| formula | symmetry | system | theory | calculated band gap [eV] |
|---|---|---|---|---|
| CrB-type AlHf(110) surface | Cmcm, orthorhombic | d$_{slab}$ = 6.2 Å | PBEsol | 0.00 |
| Sn$_{2}$CaS$_{3}$(110) surface | I4/mmm, tetragonal | d$_{slab}$ = 8.6 Å | r2SCAN+SOC | 0.77 |
| HfZrTi2As2 | Cmcm | - | HSE06 | 0.00 |
| CaP$_{3}$ | - | (110) thin film, around 11 Å in thickness | HSE06 | 0.00 |
| IrScY(10$\bar{1}$0) surface | P$\bar{6}$2m, hexagonal | d$_{slab}$ = 6.1 Å | HSE06 | 0.00 |
| In$_{4}$Cu$_{5}$Ni$_{3}$ | P$\bar{3}$m1, trigonal | - | HSE06 | 0.00 |
| Ta$_{8}$Ti(100) surface | I4/mmm, tetragonal | d$_{slab}$ = 19.6 Å | HSEsol | 0.00 |
| Al$_{2}$CoRu$_{2}$(001) surface | I4/mmm, tetragonal | d$_{slab}$ = 7.0 Å | r2SCAN | 0.00 |
| WTaTi(11$\bar{2}$0) surface | P3m1, trigonal | d$_{slab}$ = 4.5 Å | PBEsol+DMFT | 0.00 |
| Au$_{2}$PdHf(001) surface | Pmmn, orthorhombic | d$_{slab}$ = 5.0 Å | HISS | 0.00 |
| Bi$_{2}$NbCaO$_{8}$(010) surface | Cmmm, orthorhombic | d$_{slab}$ = 10.7 Å | r2SCAN | 0.00 |
| YScAu2Ge2 | P3m1 | (11-20) surface, 4.4 Å film | PBEsol | 0.00 |
| SnRa$_{2}$(110) surface | Fm$\bar{3}$m, cubic | d$_{slab}$ = 9.0 Å | HSE06 | 0.00 |
| Nb2CoIrPb2 | P-4m2 | - | EV93 | 0.91 |
| AuZr$_{8}$(101) surface | I4/mmm, tetragonal | d$_{slab}$ = 11.6 Å | HSE06 | 0.00 |
| Au$_{5}$Hf(100) surface | C2/m, monoclinic | d$_{slab}$ = 17.6 Å | HSE06 | 0.00 |
| Ga$_{3}$InN$_{2}$As$_{2}$(11$\bar{2}$0) surface | P3m1, trigonal | d$_{slab}$ = 3.6 Å | r2SCAN | 2.16 |
| Pd$_{2}$Ni$_{2}$ZrHf$_{2}$As$_{4}$ | Fmm2, orthorhombic | - | PBEsol | 0.37 |
| Sn$_{7}$In$_{2}$(10$\bar{1}$1) surface | P$\bar{3}$1m, trigonal | d$_{slab}$ = 8.5 Å | HSE06 | 0.00 |
| CeCs$_{2}$Cl$_{6}$(0001) surface | P$\bar{3}$m1, trigonal | d$_{slab}$ = 18.0 Å | PBEsol+U | 2.37 |
| MgPtCuIn | F-43m | (110) surface, 4.5 Å film | HSE06 | 0.00 |
| AuNi$_{2}$Hf$_{2}$ | P4/mbm, tetragonal | - | HSE06 | 0.00 |
| W6Mo | I4/mmm | (100) surface, 7.9 Å film | PBEsol | 0.00 |
| USbS(100) surface | P4/nmm, tetragonal | d$_{slab}$ = 4.0 Å | PBEsol+SOC | 0.00 |
| NbZrHf$_{2}$N$_{4}$(11$\bar{2}$0) surface | R$\bar{3}$m, rhombohedral | d$_{slab}$ = 4.7 Å | HSE06 | 0.00 |
| TlHCl$_{2}$ | P2$_{1}$/m, monoclinic | two-dimensional (2D) nanosheet, 3-layer stack | HISS+SOC | 4.21 |
| MnSn$_{2}$Te$_{4}$ | C2/m, monoclinic | - | HSE12 | 0.00 |
| Ti$_{2}$HfN(100) surface | Cmmm, orthorhombic | d$_{slab}$ = 11.4 Å | HSE06 | 0.00 |
| AgPt$_{4}$(10$\bar{1}$1) surface | R$\bar{3}$m, rhombohedral | d$_{slab}$ = 9.5 Å | r2SCAN | 0.00 |
| Ag$_{2}$Nb$_{3}$(110) surface | I4/mmm, tetragonal | d$_{slab}$ = 7.1 Å | WC | 0.00 |
| Ni$_{8}$Pt$_{2}$FeMn$_{5}$ | P$\bar{1}$, triclinic | - | HSE06 | 0.00 |
| Zn$_{6}$IrCa$_{2}$(0001) surface | P$\bar{3}$m1, trigonal | d$_{slab}$ = 17.9 Å | r2SCAN | 0.00 |